HfTiSe2Te2 in P3m1, Ga substituting for Ti, 1 in 4 by r²SCAN+D3(BJ) => density of states within about 0.4 eV of the Fermi level 0.220 states/eV per atom
WMo2VS8 in No. 8, neutral W-on-Mo antisite (W_Mo) (site 1 of 2), 24-atom cell by GFN1-xTB (tight binding) => density of states within about 0.4 eV of the Fermi level 0.419 states/eV per atom
TaNb3N4 in No. 187 by r2SCAN => density of states within about 0.4 eV of the Fermi level 0.176 states/eV per atom
WNbO4 in No. 65, N-for-O substitution (N_O) (next to 1 Nb and 2 W), 12.5% N by PBEsol (remark: doubtful: the cells may differ in a second way, such as a distortion that only some of them made, so their differences needn't come from the stated change) => density of states within about 0.4 eV of the Fermi level 0.393 states/eV per atom